An Al atom (bonded to 4 O at 1.74 to 1.80 Å; 1.9 Å into the amorphous Al2O3 from the interface) in a stack of amorphous Al2O3/amorphous InGaZnO4 heterostructure was studied in HSE06 ΔSCF (remark: atoms' shifts narrowly missed their lab check; one small model of the interface; the frozen core made Al's shifts 12% off in test molecules), where its Al 2p core-electron binding energy shift (ΔCEBE), with the a-Al2O3 interior average set to zero equals 0.05 eV. Within r2SCAN + T-matrix and Boltzmann transport, an As-on-Ga substitution (AsGa) in rhombohedral IGZO (R3m, no. 160) (ordered host, defect charge +2, carrier scattering of phonons omitted, direction-averaged) (remark: this method missed its lab check on dopants that give free carriers; the defect's scattering is probably a little low; the real, disordered material conducts heat much less well) is found to have a k_L (300 K, defect conc. 1e17 cm⁻³) of 24.8 W m-1 K-1, a phonon heat conductivity for 1 × 10¹⁸ defects per cubic centimetre at 300 K of 24.7 W m-1 K-1, a κ_ph (T = 300 K, n_def = 1 × 10¹⁹ cm⁻³) of 24.5 W m-1 K-1, a κ_latt(300 K) at a defect concentration of 1×10²⁰ cm⁻³ of 22.4 W m-1 K-1 and a phonon thermal conductivity at 300 K and a defect density of 1 × 10²¹ cm⁻³ of 15.5 W m-1 K-1. Within PBEsol ΔSCF on HSE06 geometries, an N atom (bonded to 4 Ga at 1.90 to 2.05 Å; 5.2 Å from the defect's centre; 0.8 Å into the GaN from the interface at the N face (000-1) of GaN) at an N vacancy (charge +1; 5.9 Å into the GaN from the interface at the N face (000-1) of GaN) in a stack of SiO2 on the polar faces of GaN (remark: atoms' shifts narrowly missed their lab check; one small model of the interface) is found to have a N 1s core-level shift relative to the same atom in the defect-free structure of 0.31 eV, a N 1s core-level shift in the initial-state approximation, with respect to the same atom in the absence of the defect of 0.34 eV and a final-state component of the N 1s CLS vs. the same atom in the defect-free cell of -0.03 eV. Within r2SCAN with HSE06 band edges, substitutional La (LaSi) in elemental silicon (remark: not converged with the cell's size; less sure for a partly filled d or f shell; a charge may not be stable; this method missed its lab check) is found to have an E(1+/0) - E_VBM of 0.60 eV, an E_CBM - E(1+/0) of 0.54 eV, an E(0/1-) - E_VBM of 0.83 eV and an E_CBM - E(0/1-) of 0.31 eV. Within PBEsol, Hf0.5Zr0.5O2:Mg (Pca2₁, 3.12% cation-site substitution, 1.56% of O sites vacant for charge balance) ((111)-oriented film, ε = -1% (biaxial), one Zr16Hf15MgO63 special quasirandom structure, monodomain, x1 along the long cell axis, x3 along P referenced to fluorite) (remark: not checked against measurements) is found to have an elastic stiffness C44 of 82 GPa, an elastic stiffness C55 of 84 GPa and an elastic stiffness C66 of 119 GPa. A Ga atom (bonded to 4 O; to 5 O without the defect; 2.29 Å from the defect) at an O vacancy (charge 0; the missing O was bonded to 2 In, 1 Ga and 1 Zn; nearest metals In at 1.5 Å, In at 1.7 Å, Ga at 2.3 Å, Zn at 2.9 Å and Ga at 3.4 Å) in In-Ga-Zn oxide (amorphous, 3:1:2 metal atomic ratio) was studied in r²SCAN (remark: not checked against measurements; a learned potential made the glass; includes a lasting rearrangement of the glass; with the core hole its sign may differ), where its initial-state Ga 1s core-level shift (CLS) from the mean Ga binding energy in the defect-free film equals 0.28 eV and its defect-induced initial-state shift in the Ga 1s binding energy of the same atom equals 0.16 eV. Within HSE06 (relaxed in HSE06) + transition-state theory with r2SCAN prefactors, an O vacancy in amorphous Ga-Zn oxide (Ga:Zn = 2:1) (remark: a learned potential made the glass; not checked against measurements) is found to have a σ(E_a) of the defect diffusivity across samples, q = +2, T = 100–400 °C of 0.29 eV. Within HSE06 + transition-state theory with r2SCAN prefactors, an O vacancy in amorphous In-Ga-Zn oxide (In:Ga:Zn = 5:1:6) (162-atom sample no. 4) (remark: a learned potential made the glass; not checked against measurements) is found to have a log10 D (cm²/s) at 100 °C, q = +2 of -18.7, a log10 D (cm²/s) at 200 °C, q = +2 of -15.0, a log10 D (cm²/s) at 300 °C, q = +2 of -12.6 and a log10 D (cm²/s) at 400 °C, q = +2 of -10.9. a neutral S atom interacting with a neutral Sn atom in vacuum (lowest state found, E(AB) − E(A) − E(B)) was studied in scalar-relativistic MP2 (remark: not checked against measurements), where its E_int at R = 2 Å equals -4.477 eV. dissociative electron attachment to gas-phase SnFCl2 yielding Cl⁻ and SnFCl was studied in B2GP-PLYP-D3(BJ)//ωB97X-D3(BJ) (remark: not checked against measurements), where its 0 K thermochemical limit for the reaction equals -1.89 eV. gaseous MoCpH(CO) (name: carbonyl(cyclopentadienyl)hydridomolybdenum) was studied in PBE0-D3(BJ)//ωB97X-D3(BJ) (remark: not checked against measurements), where its vertical ionization energy equals 6.85 eV, its IE_ad equals 6.68 eV and its vertical electron affinity (VEA) equals 0.99 eV. Within transition-state theory on HSE06-D3(BJ)//r2SCAN+rVV10, the reaction Ru(PhEt)(Et-chd) → Ru(PhEt)* + Et-chd (Ru(PhEt)(Et-chd) = (1-ethyl-1,4-cyclohexadiene)(ethylbenzene)ruthenium) at a full inhibitor layer of acetic acid (bound by AcOH + NH2* → C2H3O2* + NH3; 4.3 per nm²), less one molecule per cell, on amorphous Si3N4 with 4.3 NH2 and 4.3 NH per nm² (1.16 nm² cell, gas at 10 Pa) (remark: not checked against measurements; crowded by its periodic images; from a constrained structure, not a true saddle; its edge-sharing tetrahedra may be unusually reactive; one patch of a glass that a learned potential made; the slab has a lower form; with estimated vibrations) is found to have a k_B T² d ln k/dT for the reaction from the adsorbed state at 250 °C of 1.89 eV and a lg(k/s⁻¹) for the reaction starting from the adsorbed state, 250 °C of -2.2. the reaction Hacac* → acac* + H* on Rh(111) (Hacac: acetylacetone (enol), acac: acetylacetonate) was studied in rev-vdW-DF2 (remark: this method missed its lab check), where its reaction barrier measured from the adsorbed reactant equals 0.77 eV and its transition-state level on the energy profile, with the gas-phase reactant as zero equals -0.81 eV. Within ωB97M-V without VV10//ωB97X-D3(BJ), gaseous LaMeCl2 (name: dichloro(methyl)lanthanum) is found to have a permanent electric dipole moment of 4.46 D. Within BEEF-vdW on rescaled rev-vdW-DF2 geometries, Ti in place of one W atom 1.5 Å below the W(100) surface (remark: the same calculation in rev-vdW-DF2 missed its lab check on pure metals) is found to have a substitutional energy of Ti at the W site (μ_Ti and μ_W from the pure solids) of -0.44 eV and a solute segregation energy (zero at the corresponding site 4.6 Å deep, negative where this site is more stable) of -0.02 eV. TaFeP (Pnma) (r2SCAN structure, axes b < a < c) was studied in r2SCAN + spin-orbit coupling + Boltzmann transport with a constant mean free path (remark: the same calculation in r2SCAN missed its lab check), where its ordinary Hall coefficient R_0 at 295 K in a weak field parallel to a (negative for electron-like carriers) equals -5.31 ×10⁻¹⁰ m³/C, its weak-field ordinary Hall coefficient at 295 K with the magnetic field along the b axis equals 6.46 ×10⁻¹⁰ m³/C, its low-field ordinary Hall coefficient R_H at 295 K for B ∥ c equals -10.4 ×10⁻¹⁰ m³/C and its ordinary R_H at 295 K (low-field limit, directional average, negative if electron-like) equals -3.09 ×10⁻¹⁰ m³/C.